Task: estimate the r²SCAN result for BaMn2Ni2As3 (space group P-4m2).
Answer: net magnetic moment μ 0.9 μ_B/atom